Computed values

Crystal	Symmetry	Case	Method	Remark	Result
bixbyite In2O3	Ia-3	Ti on In's site next to interstitial O, charge 0, spin 1/2, on the In site with 6 O at a mean 2.19 Å, about C1 symmetry, nucleus: In with 6 O at 2.12 to 2.20 Å, 3.76 Å from the atom with the most spin	DFT-HSE06	this charge is never the stable one; the isotropic part lacks core polarization	A_iso(¹¹⁵In) -47.2 MHz; ¹¹⁵In anisotropic HF coupling A_aniso (A∥ = A_iso + 2A_aniso) 1.98 MHz
wurtzite-type AlN with boron substituted on 4.17% of the cation sites	-	(0001) thin film under -2% biaxial strain, one quasirandom Al46B2N48 supercell, monodomain state	DFT-r2SCAN	the same calculation in r2SCAN+rVV10 missed its lab check	substrate-clamped piezoelectric constant d33,f in the out-of-plane direction 2.35 pm/V
amorphous In-Ga-Zn oxide (In:Ga:Zn = 1:3:2)	-	O atom (bonded to 1 In and 2 Ga; 2.59 Å from the defect) at interstitial H (charge -1; as a hydroxyl; nearest metals Ga at 2.4 Å, Ga at 2.5 Å, Ga at 2.5 Å, Ga at 2.7 Å and In at 3.3 Å)	DFT-r2SCAN	such values missed their lab check; a learned potential made the glass; it may ionize in a larger cell; metals trap two of the electrons, and in HSE06 such forms are almost never as stable as charge +1	oxygen-17 quadrupolar coupling C_Q 5.31 MHz; quadrupole asymmetry parameter η 0.86
NH2/NH-terminated amorphous Si3N4 (4.3 NH2/nm², 4.3 NH/nm²)	-	(dimethylamino)dimethyl(octyl)silane adsorbed, surface cell area 2.33 nm², p = 10 Pa	transition-state theory on HSE06-D3(BJ)//r²SCAN+rVV10	not checked against measurements; one patch of a glass that a learned potential made; the slab has a lower form	log10 of the fractional coverage of physisorbed or chemisorbed intact molecules in equilibrium with the gas at 250 °C, not counting reactions -5.1
AlEt3 adsorbed on Ir(111), with a quarter layer of O in fcc hollows (2×2)	-	coverage 0.98 per nm², reacted: split into AlC4H10 (on Ir and O) and C2H5 (on O), 1 Al-C bond opened	rev-vdW-DF2	not checked against measurements; counts from the monomer, though the vapour can be largely dimers; other products may be lower	E_ads for reactive adsorption from the gas phase (negative if exothermic) -3.77 eV
W	Im-3m	cobalt at a substitutional site (Co_W)	RPBE on r²SCAN geometries	not checked against measurements	heat of solution of Co from bulk cobalt 1.00 eV
intermediate of the gas-phase ligand exchange MoHCp(CO)3 + AlH3 → MoH2(CO)3 + AlH2Cp	-	singlet state, after bond formation but before bond cleavage	ωB97X-D3(BJ)	-	aluminum–carbon distance for the bond that the reaction forms 2.04 Å; Al-C Mayer bond order (bond formed by the reaction) 1.02
t-phase ZrO2 (space group P42/nmc) with 12.5 cation% Al and 6.25 cation% W	-	fully relaxed Zr26Al4W2O64 supercell, one special quasi-random structure	r²SCAN+rVV10	this method missed its lab check; the tetragonal cell is distorted, and is tetragonal only on average	mean static dielectric constant at fixed strain 31.6; minimum principal value of the static relative permittivity tensor at fixed strain 19.3; intermediate principal clamped static permittivity ε^S 30.4; greatest principal value of the static relative permittivity tensor at zero strain change 45.0